Calculated properties

crystal	space group	case	theory	remark	result
the gas-phase dissociative electron attachment e⁻ + InHI → InI + H⁻	-	-	ωB97M-V//ωB97X-D3(BJ)	not checked against measurements	thermochemical threshold energy at 0 K 0.15 eV
TiN(111) covered by 2/3 ML O + 1/3 ML OH, both on the N sites that continue the bulk lattice	-	O atom (in OH; bonded to H, and to Ti of the surface; one of 2 alike) of reacted H2O2 (split into 2 × OH (on Ti)), adsorption density 1.08 nm⁻²	r2SCAN ΔSCF on r2SCAN+rVV10 geometries	its lab check passed, but had no case like this; an idealized termination; other products may be lower	core-level O 1s binding energy (from the Fermi level, calibrated to one measured line) 531.82 eV
gaseous MoBr2(CO)4⁻	-	doublet, anion of: dibromotetracarbonylmolybdenum	ωB97X-D3(BJ)	-	smallest C-Mo-C angle 86 degrees; largest C-Mo-C angle 175 degrees
Cu(111) surface reaction between an adsorbed hfac ligand and N2H4* that produces H(hfac)* and NH2NH*	-	Hhfac: hexafluoroacetylacetone (enol), hfac: hexafluoroacetylacetonate	r2SCAN+rVV10//rev-vdW-DF2	not checked against measurements	reaction energy (each species adsorbed separately) 0.35 eV
a-InZnO (In:Zn = 1:5)	-	hydroxyl's O at interstitial H (charge +1)	r2SCAN	such values missed their lab check; a learned potential made the glass; most sites include a lasting rearrangement of the glass	size of the quadrupole coupling C_Q of ¹⁷O (mean over 8 sites) 5.75 MHz; size of the quadrupole coupling C_Q of ¹⁷O (lowest of 8 sites) 3.23 MHz; size of the quadrupole coupling C_Q of ¹⁷O (highest of 8 sites) 6.87 MHz; scatter (1σ) of the size of the quadrupole coupling C_Q of ¹⁷O (over 8 sites) 1.23 MHz
W(001)/orthorhombic Hf0.5Zr0.5O2/W(001) stack with 6.0 extra O atoms per nm²	-	mean line of the regular W atoms inside the electrode in a stack	PBEsol on r2SCAN geometries	one small model of the interface; the stack has a lower, rebuilt form	standard deviation over atoms of the initial-state W 4f shift 0.02 eV
YAG (Al5Y3O12)	Ia-3d, cubic	La substituting for Al (La_Al), 16a site, CN = 6 (O), d_avg = 1.92 Å	r2SCAN	-	distance from the La atom to its nearest neighbour, O (charge +1) 2.28 Å; displacement of the La atom from the lattice site (charge +1) 0.19 Å; distance from the La atom to its nearest neighbour, O (charge 0) 2.31 Å; displacement of the La atom from the lattice site (charge 0) 0.00 Å
TaN	P-6m2, hexagonal	free-standing 0.43 nm diameter [2-1-10] nanowire, 4 atoms per unit cell, composition Ta2N2	r2SCAN	magnetic here, unlike the bulk, perhaps spuriously	largest atomic magnetic moment 0.17 μB; lowest atomic magnetic moment (negative if opposed to the largest) -0.13 μB; net sum of the atomic magnetic moments (per 4-atom cell) 0.02 μB
rutile SnO2	-	P substituting for Sn (P_Sn), q = +1, defect density 1×10²⁰ cm⁻³, without phonon-carrier scattering, orientational average	r2SCAN + T-matrix and Boltzmann transport	this method missed its lab check on dopants that give free carriers	lattice thermal conductivity at 300 K (with only the defect's mass change) 40.9 W/(m K)
amorphous Si3N4 film surface with NH2 and NH site densities of 4.3 and 4.3 nm⁻², respectively	-	reaction [C2H3O2]* + Hf(MeCp)2Me(OMe) → Me* + [C2H3O2]Hf(MeCp)2(OMe) (Hf(MeCp)2Me(OMe) = methoxo(methyl)bis(methylcyclopentadienyl)hafnium) at a full inhibitor layer of acetic acid (bound by AcOH + NH2* → C2H3O2* + NH3; 4.3 per nm²), less one molecule per cell,, 1.16 nm² slab cell, gas phase at 10 Pa	transition-state theory on HSE06-D3(BJ)//r2SCAN+rVV10	not checked against measurements; an unconfirmed saddle; its edge-sharing tetrahedra may be unusually reactive; one patch of a glass that a learned potential made; the slab has a lower form; with estimated vibrations	log10 of the net rate per site in s⁻¹, ignoring competing reactions (150 °C) -20.9; log10 of the net rate per site in s⁻¹, ignoring competing reactions (250 °C) -17.9; log10 of the net rate per site in s⁻¹, ignoring competing reactions (350 °C) -15.9
V_O in amorphous In-Ga-Zn-O (In:Ga:Zn = 5:1:6 at. ratio)	-	model 4 (162 atoms/cell), Fermi level at EC, reservoir ½O2	HISS	a learned potential made the glass; not checked against measurements	lowest formation energy plus long-range migration barrier (charge +2) 4.54 eV
H interstitial in amorphous Ga-Zn-O (Ga:Zn = 1:5)	-	150-atom supercell, sample 3	HSE06 (relaxed in HSE06) + transition-state theory with r2SCAN prefactors	a learned potential made the glass; the activation energy is too high, to judge by measurements	activation energy of the defect's diffusivity (charge +1, 100 to 400 °C) 0.96 eV; log10 of the diffusivity's Arrhenius prefactor in cm²/s (charge +1, 100 to 400 °C) -1.6
InGaZnO4 with an amorphous structure	-	O atom (bonded to 3 In and 1 Ga; to 2 In and 1 Ga without the defect; 3.66 Å from the defect) at interstitial H (charge -1; as a hydroxyl; nearest metals In at 2.4 Å, Zn at 2.5 Å, Ga at 2.6 Å, Zn at 2.9 Å and In at 3.0 Å)	r2SCAN	such values missed their lab check; a learned potential made the glass; the structure isn't a minimum in HSE06; it may ionize in a larger cell; metals trap two of the electrons, and in HSE06 such forms are almost never as stable as charge +1	quadrupole coupling C_Q of ¹⁷O 2.17 MHz; field-gradient asymmetry η 0.24
the aqueous cleavage of the Si-C bond of Si(OH)3-CH2SiH3 (a cluster model of SiC or SiCO) by F⁻	-	6 further explicit waters, etchant at 1 mol/L, associative path	ωB97M-V/SMD//B3LYP-D4	this method missed its lab check; the change with temperature is unreliable	Gibbs energy barrier at 80 °C (largest rise from the reactants or any minimum reached first) 139.9 kJ/mol; log10 of the Eyring rate per bond in s⁻¹ (80 °C, 1 mol/L of etchant) -7.8
HF-mediated Si–N bond scission in the SiBN model cluster Si(OH)3-NHBH2 in water	-	with 3 extra explicit water molecules and 1 M etchant, via an associative route	LC-ωPBE-D3(BJ)/SMD//B3LYP-D4	this method missed its lab check; ωB97M-V's Si-N barriers are far below those from measured etch rates	Gibbs energy barrier at 25 °C (largest rise from the reactants or any minimum reached first) 73.1 kJ/mol; log10 of the Eyring rate per bond in s⁻¹ (25 °C, 1 mol/L of etchant) 0.0
ZrSiO4	I4_1/amd, tetragonal	N substituting for O (N_O), charge -1, atom: Si with 3 O at 1.64 to 1.65 Å and 1 N at 1.65 Å, 1.7 Å from the defect	r2SCAN ΔSCF	such values missed their lab check; the frozen core may make Si's shifts 10 to 20% too large	core-level Si 2p binding-energy shift (relative to the perfect crystal) -1.14 eV; initial-state part of the Si 2p shift (relative to the perfect crystal) -0.93 eV; final-state (screening) part of the Si 2p shift (relative to the perfect crystal) -0.21 eV
tetragonal (P42/nmc) ZrO2 with Y on 6.25% of the cation sites and compensating vacancies on 1.56% of the O sites	-	clamped to the polar phase's (001) plane at -1% biaxial strain, in its own lowest orientation, one quasi-random Zr30Y2O63 cell	r2SCAN+rVV10	-	density 6.059 g/cm³; effective polar phonon frequency 233 cm-1
In-Ga-Zn oxide (amorphous, 3:1:1 metal atomic ratio)	-	O atom (bonded to 2 In and 1 Ga; 2.84 Å from the defect) at an O vacancy holding two H (charge 0; as two H on metals; the missing O was bonded to 1 In and 3 Zn; nearest metals Zn at 1.9 Å, Zn at 2.1 Å, In at 2.1 Å, Zn at 2.8 Å and Zn at 3.3 Å)	HSE06 on r2SCAN geometries	such values missed their lab check; a learned potential made the glass	quadrupole coupling C_Q of ¹⁷O 3.23 MHz
polar orthorhombic (Pca21) Hf0.5Zr0.5O2 with N on 6.25% of the anion sites and compensating vacancies on 3.12% of the O sites	-	stress-free, one quasi-random Hf16Zr16O58N4 cell, lowest unconstrained path found for polarization reversal in 32 formula units	PBEsol	not checked against measurements	switching barrier 41.9 meV per formula unit
gas-phase dissociative ionization e⁻ + Ni(EtCp) → Ni + EtCp⁺ + 2 e⁻	-	-	CCSD(T)//ωB97X-D3(BJ)	not checked against measurements; a ground state's spin is unsure	thermochemical threshold energy at 0 K 11.21 eV
an O vacancy near the interface of amorphous Al2O3 on amorphous InGaZnO4	-	1.4 Å into the amorphous Al2O3 from interface 2, total charge +2, reaction: H in the O vacancy + H on a nearby anion → the vacancy + H2	r2SCAN	one path at one site in one model; the end differs between HSE06 and r2SCAN; not checked against measurements	reverse barrier 0.84 eV
W(NtBu)2(NMe2)2 adsorbed on fluorinated β-Ga2O3(010), with 2.9 terminal F and 8.7 bridging F per nm²	-	associative (non-dissociative) adsorption at 0.49 nm⁻²	r2SCAN+rVV10	the surface is metastable, as it has a lower form	deformation energy of the surface 1.85 eV; deformation energy of the adsorbate 1.55 eV; interaction energy of the deformed adsorbate and surface -6.67 eV; nonlocal dispersion term of the adsorption energy -1.02 eV
a-SiO2 with 4.1 surface OH sites per nm²	-	band of the O-H stretch of hydrogen-bonded OH bonded to Si (one mode per cell) at the reacting site after the step O-H* + O-SiCl3* → (O)2SiCl2* + HCl (earlier: SiCl4 binds at O-H and loses Cl as HCl), 1.5 nm² per periodic cell	r2SCAN+rVV10	such values missed their lab check in r2SCAN+rVV10; one small patch, and a learned potential made the glass; the product may have lower forms	harmonic wavenumber 3693 cm-1; harmonic wavenumber with D in place of H 2690 cm-1
clean Si(001)-2×1	-	reaction GeH3SiH3(g) → GeH2SiH3* + H* (dissociative adsorption) at the two atoms of one dimer (bare Si and bare Si), 2.36 nm² cell	rev-vdW-DF2//r2SCAN+rVV10	not checked against measurements	adsorption energy before reaction (negative if bound) -0.71 eV; reaction energy (from the separated reactants to the product) -2.48 eV
EtNH2 adsorbed on amorphous Al2O3 with 7.2 OH per nm²	-	associative (non-dissociative) adsorption at 0.90 nm⁻²	r2SCAN+rVV10	one small patch, and a learned potential made the glass; the surface is metastable, as it has a lower form	net Bader charge on the adsorbate 0.03 e; vacuum level shift on adsorption -0.79 eV
short-circuited W(110)/Hf0.5Zr0.5O2(001)/W(110) capacitor with a polar Pca2_1 film	-	8 cation planes thick, ordered alloy, bcc W strained to fit the film, abrupt single-domain model, polarization counted from cubic fluorite, with 1/6 O removed for each outermost cation at its top interface, polarized toward the top interface	r2SCAN+rVV10	not checked against measurements	out-of-plane electric field in the film (negative if it opposes the polarization) 0.8 MV/cm
SiHF3 adsorbed on Mo(110)	-	-	r2SCAN+rVV10//rev-vdW-DF2	the same calculation in rev-vdW-DF2 missed its lab check on binding energies; some starts fell apart, so it may be short-lived	harmonic free energy of adsorption at 10 Pa (200 °C) 0.76 eV; harmonic free energy of adsorption at 10 Pa (300 °C) 0.98 eV; harmonic free energy of adsorption at 10 Pa (400 °C) 1.19 eV
gaseous Pd(OH)⁺	-	triplet, cation of: hydroxopalladium	B2GP-PLYP-D3(BJ)//ωB97X-D3(BJ)	the singlet is spin-contaminated, so the true gap is probably about twice this	electronic energy of the singlet relative to the triplet 0.16 eV
hydrogenated a-SiCN containing 21 atom % H (Si46N32C26H28 supercell)	-	one Xe atom, migration saddle point at a single cell's bottleneck, within a ring of 10 Si, 5 C and 5 N, nearest atom of the unperturbed glass 1.66 Å from the center, Xe–H the shortest contact at 2.37 Å	r2SCAN+rVV10	the glass is a bond-switching model; counted from a lower form of the glass	harmonic wavenumber of the guest with the glass held still (highest mode) 180 cm-1; harmonic wavenumber of the guest with the glass held still (2nd highest mode) 140 cm-1
lone silver (Ag) atom on free-standing monolayer h-BN with a six-atom vacancy (one ring) singly H-terminated at each of 6 rim atoms	-	-	HSE06+rVV10 on r2SCAN+rVV10 geometries	the same calculation in r2SCAN+rVV10 missed its lab check	binding energy (at its deepest site, against the free atom, positive if bound) 0.21 eV; energy relative to the free atom (at the transition state for passing through) 0.85 eV; energy relative to an adatom on the pristine sheet (at its deepest site) -0.03 eV; energy relative to an adatom on the pristine sheet (at the transition state for passing through) 1.02 eV
electron-induced heterolytic cleavage CFCl2I → CCl2I⁺ + F⁻ in the gas phase	-	-	ωB97M-V//ωB97X-D3(BJ)	not checked against measurements	thermochemical threshold energy at 0 K 8.90 eV
a-InZnO (In:Zn = 1:3)	-	Zn atom (neighbours O at 1.92, 1.94 and 1.98 Å; H at 1.68 Å; nearest metal Zn at 2.80 Å; 1.68 Å from the defect) at an O vacancy holding two H (charge +1; as two H on metals; the missing O was bonded to 1 In and 3 Zn; nearest metals Zn at 1.9 Å, Zn at 2.1 Å, Zn at 2.2 Å, In at 2.4 Å and Zn at 3.0 Å)	LAK on r2SCAN geometries	a learned potential made the glass; the structure isn't a minimum in HSE06; this form is never the stable one in HSE06	net s spin on the atom (in its PAW sphere) -0.001 electrons; net p spin on the atom (in its PAW sphere) 0.017 electrons; net d spin on the atom (in its PAW sphere) 0.045 electrons